Computed values

formula; space group; case; method; remark; result
Ca3Al3Si2NbO14; P321; In substituting for Al, 1 in 6; DD-RSH-CAM; -; "theoretical widest gap near the Fermi level 7.585 eV; theoretical gap between filled and empty levels 7.585 eV"
BeZnGe2As4; I-42m; -; HISS; -; "theoretical smallest direct gap 1.044 eV; hole mass (harmonic mean over directions) 0.166 m_e"
SrZrGeO5; C2/c; neutral Sr vacancy, 32-atom cell; DFT-HSE06; -; "theoretical widest gap near the Fermi level 3.530 eV; theoretical gap between filled and empty levels 2.119 eV; net spin moment of the cell 2 μB; largest spin moment on one atom 0.583 μB"
YPtAg; -; (010)-cut slab, roughly 14 angstroms thick, using the ordered phase's crystallographic axes, outermost yttrium atoms replaced by lutetium; DFT-r2SCAN; -; density of states within about 0.2 eV of the Fermi level 0.391 states/eV per atom
Ag4Hf2S4TeSe; Cm; -; PET-OMAD-S (machine-learned potential); -; formation energy -0.69 eV/atom
(001) TiNb2Si6 surface; C222; film 13.1 angstroms in thickness; DFT-r2SCAN; -; density of states within about 0.2 eV of the Fermi level 0.567 states/eV per atom
K3Ag3Sb2; R-3m; -; DFT-HSE06; -; "elastic constant C44 10.92 GPa; Poisson's ratio (Hill average) 0.296; longitudinal speed of sound in a polycrystal 2.683 km/s; transverse speed of sound in a polycrystal 1.445 km/s; elastic Debye temperature 151.2 K"
Si4C3Ge; Pm; -; SCAN; -; density of states within about 0.4 eV of the Fermi level 0.085 states/eV per atom
Y2Pt4Al3Ge; P-4m2; neutral Y vacancy, 30-atom cell; r2SCAN+SOC; -; density of states within about 0.4 eV of the Fermi level 0.436 states/eV per atom
In6AlSb7; I-4m2; neutral Sb vacancy (site 2 of 4), 28-atom cell, from the pure elements; PET-OMat-S (machine-learned potential); -; formation energy 1.89 eV
Ga2AlBN4; P-42m; In substituting for B, 1 in 4; DFT-HSE06; -; "theoretical widest gap near the Fermi level 3.738 eV; theoretical gap between filled and empty levels 3.738 eV"
K2CdSnS4; I-42m; -; r2SCAN+D3(BJ); -; theoretical smallest direct gap 2.774 eV
Y5SnS4; I4/m; -; DFT-PBEsol; -; "elastic constant C33 215.4 GPa; elastic constant C44 30.14 GPa; Poisson's ratio (Hill average) 0.262; longitudinal speed of sound in a polycrystal 5.447 km/s; transverse speed of sound in a polycrystal 3.094 km/s; elastic Debye temperature 364.9 K"
Ti2NbRu6Al3; C2/m; V_{Ru}⁰ defect (next to 4 Al, 1 Nb and 3 Ti), 24 atoms/cell; DFT-r2SCAN; -; density of states within about 0.4 eV of the Fermi level 0.586 states/eV per atom
BaPbOsO6; P312; H_{i}⁰ defect, 27-atom cell, chemical potentials of the pure elements; DFT (LDA); doubtful: it includes the strain energy of another functional's geometry; formation energy -1.34 eV
SnMoO4; I41md; W substituting for Mo, 1 in 4; DFT-r2SCAN; "not the ground state; doubtful"; "spin polarisation near the Fermi level 94.66 %; net spin moment of the cell 8 μB"